Computed values

crystal & case & functional & remark & log10 of the reactive sticking coefficient at 300 °C, neglecting site blocking by the layer \\
\hline
reaction Ru(dmbd)(CO)3* → Ru(CH3C(CH)C(CH2)CH3)(CO)3* + H* on Ru(10-15) precovered with 1.2 dmbd per nm² & 1.69 nm² cell, dmbd: 2,3-dimethylbutadiene & harmonic transition-state theory on r2SCAN+rVV10//rev-vdW-DF2 & the same calculation in rev-vdW-DF2 missed its lab check on clean surfaces' barriers; may be too fast, as any rise to the separated fragments isn't counted & 0.0 \\
the reaction CH3OH* → CH2OH* + H* on Mo(110) precovered with 5.3 Cl per nm² & 1.12 nm² cell & harmonic transition-state theory on RPBE//rev-vdW-DF2 & the barrier may be too high, as the path starts above the reactants' lowest state; any barrier to entering the layer is left out & -13.6 \\